Computed values

Calculations on Mg at the (20-21)[1-210] symmetric tilt grain boundary in hcp Ru (substituting for Ru 1.3 Å from the boundary plane, one solute atom per 0.72 nm²) with r2SCAN meta-GGA (remark: this method missed its lab check) yield a solute binding energy relative to a substitutional site in bulk Ru, negative if bound of -0.46 eV.